Simulation summary

As on N's site next to interstitial Ga in wurtzite GaN (P63mc) (charge +1) was studied in r2SCAN (remark: such values missed their lab check), where its N 1s binding-energy shift from the defect-free crystal in the initial-state approximation (average of 2 atoms 2.4 Å from the defect center) equals -0.02 eV, its N 1s EB(defective) − EB(pristine) in the initial-state picture for an atom 3.2 Å from the defect centre equals 0.08 eV, its N 1s EB(defective) − EB(pristine) in the initial-state picture for an atom 3.5 Å from the defect centre equals 0.57 eV, its N 1s EB(defective) − EB(pristine) in the initial-state picture for an atom 3.9 Å from the defect centre equals 0.34 eV, its N 1s EB(defective) − EB(pristine) in the initial-state picture for an atom 4.1 Å from the defect centre equals 0.52 eV and its N 1s EB(defective) − EB(pristine) in the initial-state picture for an atom 4.5 Å from the defect centre equals 0.39 eV.
Within HSE06, Ge on Al's site next to a vacancy of O in alpha-Al2O3 (R-3c) (in its lowest form at each charge) (remark: not checked against measurements) is found to have a formation enthalpy change ΔHf of the defect (q = +1, EF = E_VBM) at -1.5% hydrostatic volumetric strain of 27 meV, a formation enthalpy change ΔHf of the defect (q = +1, EF = E_VBM) at +1.5% hydrostatic volumetric strain of -36 meV, a strain-induced shift in formation energy under -2% in-plane biaxial strain on (001), q = +1, EF = E_VBM of 87 meV, a strain-induced shift in formation energy under +2% in-plane biaxial strain on (001), q = +1, EF = E_VBM of 65 meV, a strain-induced shift in formation energy for the lowest-energy defect orientation, uniaxial stress along [100], -1% strain, q = +1, EF = E_VBM of -20 meV and a strain-induced shift in formation energy for the lowest-energy defect orientation, uniaxial stress along [100], +1% strain, q = +1, EF = E_VBM of -30 meV.
the gas-phase ion-pair formation e⁻ + Ru(CO)(PMe3) → Ru(PMe3)⁻ + CO⁺ + e⁻ was studied in PBE0-D3(BJ)//ωB97X-D3(BJ) (remark: not checked against measurements; a ground state's spin is unsure), where its thermodynamic energy threshold E_thr at 0 K equals 15.92 eV.
Within HSE06-D3(BJ)//r2SCAN+rVV10, the reaction PH2(tBu) → PH(tBu)* + H* (PH2(tBu) = (tert-butyl)phosphine) on bare Si(100) slab with buckled Si–Si dimers in p(2×2) periodicity (cell footprint 1.18 nm²) (remark: r2SCAN+rVV10 missed its lab check on barriers; a lower path may exist) is found to have an activation energy Ea referenced to the adsorbed state of 0.66 eV and an apparent activation energy relative to the separated reactants of -1.34 eV.
Within ωB97M-V/C-PCM//B3LYP-D4, the reaction in which aqueous F⁻ cleaves the Si-H bond of Si(OH)2F-H (3 additional explicit water molecules, 1 M etchant, associative mechanism) (remark: this method missed its lab check; the change with temperature is unreliable) is found to have a log10 of the reaction rate per bond in 1/s from the Eyring equation at 80 °C with 1 M etchant of 1.0.
the dissociation of SiH3(OCH2CF3) into SiH2(OCH2CF3) and H in the gas phase was studied in B2GP-PLYP-D3(BJ)//ωB97X-D3(BJ) (remark: not checked against measurements), where its bond dissociation energy at 0 K equals 3.85 eV.
Within HSE06, N_O–V_Zn in wurtzite zinc monoxide (ground-state configuration in each charge state) (remark: not checked against measurements) is found to have a defect level E(+1/-2) − Ev, hydrostatic strain with ΔV/V₀ = -1.5% of 1.830 eV, a defect level E(+1/-2) − Ev, hydrostatic strain with ΔV/V₀ = +1.5% of 1.928 eV, a CTL (+1/-2) referenced to the valence band edge, -2% in-plane biaxial strain on (001) of 1.798 eV, a CTL (+1/-2) referenced to the valence band edge, +2% in-plane biaxial strain on (001) of 1.970 eV, a CTL (+1/-2) from the valence band edge at -1% strain, [100] uniaxial loading, most favourable orientation of 1.852 eV and a CTL (+1/-2) from the valence band edge at +1% strain, [100] uniaxial loading, most favourable orientation of 1.877 eV.
Dicobalt hexacarbonyl tert-butylacetylene adsorbed on amorphous SiO2 with 4.1 OH per nm² (1.45 nm² cell, gas at 10 Pa) was studied in transition-state theory on optB88-vdW//r2SCAN+rVV10 (remark: not checked against measurements; one patch of a glass that a learned potential made; the slab has a lower form), where its log10 of the equilibrium fractional coverage of the molecular (non-dissociated) precursor state at 250 °C, ignoring its reactions equals -3.5.